At the B2GP-PLYP-D3(BJ)//ωB97X-D3(BJ) level, the gas-phase dissociative electron attachment e⁻ + C6H5I → Ph + I⁻ (parent molecule: iodobenzene) (remark: not checked against measurements) shows a thermodynamic threshold energy at 0 K of -0.01 eV.

According to B2GP-PLYP-D3(BJ)//ωB97X-D3(BJ), the gas-phase dissociative ionization e⁻ + Rh(CO)(PH3) → Rh(CO) + PH3⁺ + 2 e⁻ (remark: not checked against measurements) has a thermodynamic threshold energy at 0 K of 11.21 eV.

According to PBE0-D3(BJ)//ωB97X-D3(BJ), the gas-phase dissociative ionization e⁻ + Cu(nacnac)(PH3) → Cu(PH3) + nacnac⁺ (rearranged) + 2 e⁻ (nacnac: N,N'-dimethyl-2,4-pentanediiminato) (remark: not checked against measurements) has a thermodynamic threshold energy at 0 K of 8.39 eV.

According to r²SCAN-D4//ωB97X-D3(BJ), the gas-phase dissociative electron attachment e⁻ + MgCl(NCO) → Mg(NCO)⁻ + Cl (remark: not checked against measurements) has a thermodynamic threshold energy at 0 K of 3.25 eV.

According to B2GP-PLYP-D3(BJ)//ωB97X-D3(BJ), the dissociation of an isolated AsHF molecule into AsH and F⁻ upon capture of a free electron (remark: not checked against measurements) has a thermodynamic threshold energy at 0 K of 0.84 eV.

According to B2GP-PLYP-D3(BJ)//ωB97X-D3(BJ), the capture of a free electron by vapor-phase Si(NH2)2 with dissociation to Si(NH2)⁻ + NH2 (remark: not checked against measurements; a ground state's spin is unsure) has a thermodynamic threshold energy at 0 K of 4.27 eV.

At the ωB97M-V//ωB97X-D3(BJ) level, the gas-phase electron-impact dissociative ionization TaO(NH2) + e⁻ → NH2⁺ + TaO + 2e⁻ (remark: not checked against measurements; spin-contaminated) shows a thermodynamic threshold energy at 0 K of 15.14 eV.

At the ωB97M-V//ωB97X-D3(BJ) level, the gas-phase dissociative ionization e⁻ + AlHFCl → AlHCl⁺ + F + 2 e⁻ (remark: not checked against measurements) shows a thermodynamic threshold energy at 0 K of 14.06 eV.